- beta-yttrium fluoride, start: r²SCAN, carriers: electrons: G₀W₀@r2SCAN, with spin-orbit coupling where it matters, at 300 K conduction-band density of states mass from G₀W₀ 0.80 mₑ
- ordered K0.5Na1.5Ga2Se3 (#12), start: r²SCAN, carriers: electrons: G₀W₀@r2SCAN, with spin-orbit coupling where it matters, at 300 K conduction-band density of states mass from G₀W₀ 0.24 mₑ
- 4H-silicon carbide, start: r²SCAN, carriers: electrons: G₀W₀@r2SCAN, with spin-orbit coupling where it matters, at 300 K conduction-band density of states mass from G₀W₀ 0.73 mₑ
- AlInO3 (#194), start: r²SCAN, carriers: electrons: G₀W₀@r2SCAN, with spin-orbit coupling where it matters, at 300 K conduction-band density of states mass from G₀W₀ 0.28 mₑ